{"compound": "KNaS", "space_group": "Pnma, no. 62", "system": "fluorine substituting for sulfur", "method": "r²SCAN with HSE06 band edges", "no. of unpaired e⁻ (charge +1)": 0.00, "no. of unpaired e⁻ (charge 0)": 1}
{"compound": "Be4SeTe3", "space_group": "P-4m2, no. 115", "system": "aluminum substituting for beryllium, Wyckoff position 2g (0, 0.5, 0.61)", "method": "r²SCAN with HSE06 band edges", "remark": "further charges may be stable", "no. of unpaired e⁻ (charge +1)": 0.00, "no. of unpaired e⁻ (charge 0)": 1}
{"compound": "AgAlMg2Te4", "space_group": "I-42m, no. 121", "system": "magnesium on the aluminum site", "method": "r²SCAN+rVV10 with HSE06 band edges", "no. of unpaired e⁻ (charge 0)": 1, "no. of unpaired e⁻ (charge -1)": 0.00}
{"compound": "Si", "system": "substitutional silver impurity", "method": "r²SCAN with HSE06 band edges", "no. of unpaired e⁻ (charge +1)": 0.00, "no. of unpaired e⁻ (charge 0)": 1}
{"compound": "Ca2O8Ti3", "space_group": "C2/m, no. 12", "system": "native oxygen interstitial", "method": "r²SCAN with HSE06 band edges", "remark": "further charges may be stable", "no. of unpaired e⁻ (charge +3)": 1, "no. of unpaired e⁻ (charge +2)": 0.00, "no. of unpaired e⁻ (charge 0)": 0.00, "no. of unpaired e⁻ (charge -2)": 0.00}
{"compound": "In2Te2Se", "space_group": "Cc", "system": "N on Se's site", "method": "r²SCAN+rVV10 with HSE06 band edges", "no. of unpaired e⁻ (charge +2)": 1, "no. of unpaired e⁻ (charge +1)": 0.00, "no. of unpaired e⁻ (charge 0)": 1, "no. of unpaired e⁻ (charge -1)": 0.00}
{"compound": "AsNa3", "space_group": "P63/mmc, no. 194", "system": "vacancy on the sodium sublattice, Wyckoff position 4f (1/3, 2/3, 0.58)", "method": "r²SCAN with HSE06 band edges", "remark": "further charges may be stable", "no. of unpaired e⁻ (charge 0)": 1, "no. of unpaired e⁻ (charge -1)": 0.00}
{"compound": "Sr2GeO4", "space_group": "Fddd", "system": "C on O's site", "method": "r²SCAN with HSE06 band edges", "remark": "further charges may be stable", "no. of unpaired e⁻ (charge +4)": 0.00, "no. of unpaired e⁻ (charge +3)": 1, "no. of unpaired e⁻ (charge +2)": 0.00, "no. of unpaired e⁻ (charge +1)": 1, "no. of unpaired e⁻ (charge 0)": 2, "no. of unpaired e⁻ (charge -1)": 1}
{"compound": "CuAlCl4", "space_group": "P-42c", "system": "S on Cl's site", "method": "r²SCAN with HSE06 band edges", "remark": "further charges may be stable", "no. of unpaired e⁻ (charge 0)": 1, "no. of unpaired e⁻ (charge -1)": 0.00}
{"compound": "O8TiZr3", "space_group": "I-42m, no. 121", "system": "niobium substituting for titanium", "method": "r²SCAN with HSE06 band edges", "no. of unpaired e⁻ (charge +1)": 0.00, "no. of unpaired e⁻ (charge 0)": 1}
{"compound": "chalcopyrite As2MgSi", "space_group": "I-42d, no. 122", "system": "aluminum substituting for silicon", "method": "r²SCAN with HSE06 band edges", "remark": "further charges may be stable", "no. of unpaired e⁻ (charge 0)": 1, "no. of unpaired e⁻ (charge -1)": 0.00}
{"compound": "rutile SnO2", "space_group": "P42/mnm", "system": "Ag on Sn's site", "method": "r²SCAN with HSE06 band edges", "no. of unpaired e⁻ (charge +1)": 0.00, "no. of unpaired e⁻ (charge 0)": 1, "no. of unpaired e⁻ (charge -1)": 2}
{"compound": "O6Sr3W", "space_group": "R-3, no. 148", "system": "carbon substituting for oxygen, Wyckoff position 18f (0.03, 0.18, 0.41)", "method": "r²SCAN with HSE06 band edges", "remark": "further charges may be stable", "no. of unpaired e⁻ (charge +4)": 0.00, "no. of unpaired e⁻ (charge +3)": 1, "no. of unpaired e⁻ (charge +2)": 0.00, "no. of unpaired e⁻ (charge +1)": 1, "no. of unpaired e⁻ (charge -2)": 0.00}
{"compound": "H10Mg3Rb4", "space_group": "Cmce, no. 64", "system": "vacancy on the hydrogen sublattice, Wyckoff position 8f (0, 0.24, 0.36)", "method": "r²SCAN with HSE06 band edges", "no. of unpaired e⁻ (charge +1)": 0.00, "no. of unpaired e⁻ (charge 0)": 1, "no. of unpaired e⁻ (charge -1)": 0.00}
{"compound": "Cu2La2O2STe", "space_group": "P4mm, no. 99", "system": "vacancy on the oxygen sublattice", "method": "r²SCAN with HSE06 band edges", "remark": "further charges may be stable", "no. of unpaired e⁻ (charge +2)": 0.00, "no. of unpaired e⁻ (charge +1)": 1, "no. of unpaired e⁻ (charge 0)": 0.00}
{"compound": "C7Y4", "space_group": "P21/c, no. 14", "system": "vacancy on the carbon sublattice, site 2a: 0 0 0", "method": "r²SCAN with HSE06 band edges", "no. of unpaired e⁻ (charge +3)": 1, "no. of unpaired e⁻ (charge +2)": 0.00}